Calculated properties

BiLi2Rb4Sb (space group Amm2) (-3% uniaxial strain parallel to [001]) was studied in HSE06, where its largest Sb–ligand distance in the first coordination shell equals 2.662 Å and its ⟨ε⊥⟩ equals 0.962 %.